First-principles data

transition-state theory on HSE06-D3(BJ)//r2SCAN+rVV10 predicts that the reaction O-[C5H13O2Si]* + HfCl4 → O-HfCl3* + [C5H13O2Si]Cl at a full inhibitor layer of trimethoxy(propyl)silane (bound by Si(nPr)(OMe)3 + H* → SiC5H13O2* + CH4O; 2.0 per nm²), less one molecule per cell, on amorphous WO3 with 4.1 OH/nm² (model of the native oxide on W) (at a gas pressure of 10 Pa, in a 1.46 nm² simulation cell) (remark: not checked against measurements; a higher saddle may lie on the way; an unconfirmed saddle; one patch of a glass that a learned potential made; with estimated vibrations) has a log10 of the rate constant of the reaction from the adsorbed state in s⁻¹ (250 °C) of -10.9.

optB88-vdW//r2SCAN+rVV10 gives the reaction NiCp2 → Ni(C5H5)* + C5H5* (NiCp2 = bis(cyclopentadienyl)nickel) on pristine (100) surface of TiN (1.16 nm² supercell) (remark: r2SCAN+rVV10 missed its lab check on barriers; from a constrained structure, not a true saddle; the adsorbed molecule has a nearly broken bond) an activation barrier (from the adsorbed state) of 0.41 eV.

transition-state theory on optB88-vdW//r2SCAN+rVV10 gives the reaction C5H7O2* + H2 → Hacac + H* at a full inhibitor layer of acetylacetone (enol) (bound by Hacac → C5H7O2* + ½ H2; 2.4 per nm²) on bare Pt(111) surface (at a gas pressure of 10 Pa, in a 1.67 nm² simulation cell) (remark: r2SCAN+rVV10 missed its lab check on layers' densities and losses; the loss may only thin the layer; the saddle may be that of another motion) a log10 of the net rate per site in s⁻¹, ignoring competing reactions (150 °C) of -2.5, a log10 of the net rate per site in s⁻¹, ignoring competing reactions (250 °C) of -1.4, a log10 of the net rate per site in s⁻¹, ignoring competing reactions (350 °C) of -0.6 and a log10 of the net rate per site in s⁻¹, ignoring competing reactions (450 °C) of 0.0.

transition-state theory on rev-vdW-DF2//r2SCAN+rVV10 predicts that the reaction Mo(cht)(CO)3 → C10H7MoO3* + H* (by C-H scission; Mo(cht)(CO)3 = tricarbonyl(cycloheptatriene)molybdenum) at a full inhibitor layer of butylphosphonic acid (bound by BuPO3H2 → PC4H10O3* + ½ H2; 5.4 per nm²) on bare W(110) (1.48 nm² cell, gas at 10 Pa) (remark: not checked against measurements; a surface atom is drawn up, over an unknown barrier; from a constrained structure, not a true saddle; the inhibitors move aside, over an unknown barrier; with estimated vibrations) has a log10 of the rate constant of the reaction from the adsorbed state in s⁻¹ (250 °C) of -83.1.

transition-state theory on r2SCAN+rVV10 gives MoO2Cl2 adsorbed on a full inhibitor layer of butanethiol (bound by BuSH → C4H9S* + ½ H2; 5.7 per nm²), less one molecule per cell, on Ru(0001) surface covered by a quarter monolayer of oxygen on hcp sites in a (2×2) pattern (at a gas pressure of 10 Pa, in a 1.76 nm² simulation cell) (remark: not checked against measurements; it binds more strongly between the inhibitors; rates may be too high at low temperature; the reference layer relaxed to a lower form; with estimated vibrations) a log10 of the equilibrium fractional coverage by the intact molecule, ignoring reactions (400 °C) of -8.5.

transition-state theory on r2SCAN+rVV10 predicts that the reaction O-H* + Ru(EtCp)(dmpd) → O-Ru(dmpd)* + EtCpH (Ru(EtCp)(dmpd) = (2,4-dimethylpentadienyl)(ethylcyclopentadienyl)ruthenium) on methylated amorphous SiO2 with 2.8 Si-CH3/nm² and 1.4 OH/nm² (model of SiOCH) (at a gas pressure of 10 Pa, in a 1.45 nm² simulation cell) (remark: this method missed its lab check on sticking probabilities; one patch of a glass that a learned potential made; the slab may have a lower form) has a log10 of the net rate per site in s⁻¹, ignoring competing reactions (250 °C) of -13.4, a log10 of the net rate per site in s⁻¹, ignoring competing reactions (350 °C) of -10.7 and a log10 of the net rate per site in s⁻¹, ignoring competing reactions (450 °C) of -8.8.

transition-state theory on optB88-vdW//r2SCAN+rVV10 predicts that the reaction Si-H* + Hf(NEtMe)4 → Si-Hf(NEtMe)3* + HNEtMe (Hf(NEtMe)4 = tetrakis(ethylmethylamido)hafnium) on H-passivated 4H-SiC(0001) with one H atom per top-layer Si (at a gas pressure of 10 Pa, in a 1.56 nm² simulation cell) (remark: r2SCAN+rVV10 missed its lab check on sticking probabilities; a lower path may exist; on the hexagonally stacked one of this polytype's two terraces; the saddle may be that of another motion) has a log10 of the net rate per site in s⁻¹, ignoring competing reactions (150 °C) of -16.9, a log10 of the net rate per site in s⁻¹, ignoring competing reactions (250 °C) of -14.6, a log10 of the net rate per site in s⁻¹, ignoring competing reactions (350 °C) of -13.0 and a log10 of the net rate per site in s⁻¹, ignoring competing reactions (450 °C) of -11.9.

r2SCAN+rVV10 predicts that the reaction Ru(EtCp)2 → C14H17Ru* + H* (by C-H scission; Ru(EtCp)2 = bis(ethylcyclopentadienyl)ruthenium) at a full inhibitor layer of (dimethylamino)trimethylsilane (bound by SiMe3(NMe2) → SiC5H14N* + ½ H2; 2.0 per nm²) on bare Cu(100) surface (1.01 nm² supercell) (remark: not checked against measurements) has a transition-state energy (relative to the separated reactants) of 1.17 eV, a shift of the transition-state energy by the inhibitor (inhibited less uninhibited surface, each at its best site) of 1.30 eV and a reaction energy (from the separated reactants to the adsorbed products) of 0.60 eV.